DFT results

With RPBE ΔSCF on r2SCAN+rVV10 geometries, we obtain for a C atom (bonded to H and 2 C, and to Ir of the surface; one of 2 alike) of intact adsorbed Pt(MeCp)Me3 on clean Ir(111) (areal coverage of 0.98 per square nanometer) (remark: its lab check passed, but had no case like this) a BE(C 1s) relative to the Fermi edge with single-line experimental calibration of 283.96 eV.